First-principles data

- B2 GaCo (Pm-3m), -1% uniaxial strain along [001]: DFT (PBEsol) lowest optical phonon at the zone centre (negative if imaginary) 242.7 cm⁻¹
- BaSb2B2O7 (R32): r2SCAN meta-GGA bulk modulus 83 GPa
- HfHgCl6 (R-3): r2SCAN meta-GGA lowest optical phonon at the zone centre (negative if imaginary) 41.63 cm⁻¹, mean electronic relative permittivity 4.094, long-wavelength refractive index (mean over directions) 2.023, birefringence (extraordinary less ordinary index) 0.060
- Al3Sr2Ge (R-3m), on the lattice of Sr2Al3Sn: PBEsol+D3(BJ)+SOC computed band gap 0.0 eV